Relaxed structures from a DFT study of the reaction MoCl4* → MoCl3* + Cl* on Si-terminated tetragonal MoSi2(112) precovered with 6.5 CH3 per nm²

They can include metastable forms and reference structures, such as a clean host or a free molecule. Learned potentials proposed many of the starting structures, and made any amorphous part.

A slab (C8H24Mo24Si60), relaxed in rev-vdW-DF2 with the first 48 atoms held:
116
Lattice="12.8556 0 0 -3.222 9.6417 0 0 0 25" pbc="T T F"
Si 3.178 3.18 6
Si 9.606 3.18 6
Si -0.039 6.394 6
Si 6.389 6.394 6
Si 3.172 9.608 6
Si 9.6 9.608 6
Si 5.609 2.397 6.673
Si 12.036 2.397 6.673
Si 2.392 5.611 6.673
Si 8.82 5.611 6.673
Si -0.825 8.825 6.673
Si 5.603 8.825 6.673
Mo 1.581 1.583 7.321
Mo 8.009 1.583 7.321
Mo 4.793 4.797 7.321
Mo 11.22 4.797 7.321
Mo 1.576 8.011 7.321
Mo 8.004 8.011 7.321
Si 3.982 0.769 7.968
Si 10.41 0.769 7.968
Si 0.765 3.983 7.968
Si 7.193 3.983 7.968
Si 3.977 7.197 7.968
Si 10.404 7.197 7.968
Si 3.196 3.199 8.641
Si 9.624 3.199 8.641
Si -0.02 6.413 8.641
Si 6.407 6.413 8.641
Si 3.191 9.627 8.641
Si 9.619 9.627 8.641
Mo 5.597 2.385 9.289
Mo 12.024 2.385 9.289
Mo 2.38 5.599 9.289
Mo 8.808 5.599 9.289
Mo -0.836 8.813 9.289
Mo 5.591 8.813 9.289
Si 1.57 1.571 9.937
Si 7.997 1.571 9.937
Si 4.781 4.785 9.937
Si 11.209 4.785 9.937
Si 1.564 7.999 9.937
Si 7.992 7.999 9.937
Si 4 0.787 10.609
Si 10.428 0.787 10.609
Si 0.784 4.001 10.609
Si 7.212 4.001 10.609
Si 3.995 7.215 10.609
Si 10.423 7.215 10.609
Mo 3.2 3.185 11.238
Mo 6.389 6.408 11.214
Mo 9.627 3.185 11.284
Mo -0.03 6.396 11.273
Mo 3.194 9.614 11.25
Mo 9.607 9.633 11.265
Si 2.393 5.611 11.847
Si 5.624 2.401 11.882
Si 11.958 2.468 11.855
Si 8.788 5.622 11.916
Si 5.611 8.782 11.906
Si -0.859 8.775 12.042
Si 1.782 1.54 12.484
Si 8.029 8.029 12.57
Si 8.005 1.558 12.716
Si 4.856 4.83 12.701
Si 1.594 8.024 12.654
Si 11.232 4.798 12.799
Mo 0.837 3.978 13.145
Mo 7.209 4.006 13.11
Mo 10.42 0.712 13.203
Mo 4.095 0.822 13.151
Mo 3.998 7.214 13.163
Mo 10.358 7.202 13.194
Si 3.296 3.144 13.803
Si 9.489 3.311 13.822
Si 0.077 6.308 13.807
Si 3.221 9.549 13.796
Si -0.057 1.655 13.91
Si 2.613 5.447 14.301
Si 5.939 2.253 14.514
Si 6.189 6.105 14.493
Si 5.806 8.569 14.492
Si 9.205 9.049 14.548
Si 8.687 5.716 14.556
H 2.723 0.472 14.683
H 10.298 1.14 15.205
Si -1.092 7.745 15.235
C 10.09 2.259 15.291
H 0.916 9.207 15.521
C -0.171 9.394 15.491
H 10.987 2.702 15.752
H 9.249 2.275 16.005
C 5.655 5.674 16.296
C 5.417 8.904 16.345
H 2.78 0.286 16.418
C 5.833 2.075 16.425
C 8.879 5.309 16.427
H 4.58 5.851 16.442
C 8.934 9.092 16.448
H 8.294 0.3 16.464
H 5.872 4.625 16.523
H 9.884 4.9 16.601
H 11.547 0.315 16.75
H 5.697 1.023 16.716
H 8.139 4.556 16.732
H 4.606 8.238 16.67
H 4.977 2.649 16.814
H 8.44 8.178 16.805
H 6.746 2.456 16.909
H -1.062 5.845 16.886
H 6.205 6.294 17.021
C -1.034 6.941 16.956
H 6.286 8.753 17.001
H -2.954 9.175 16.968
H 8.764 6.19 17.075
H -0.089 7.227 17.444
H -1.863 7.263 17.603
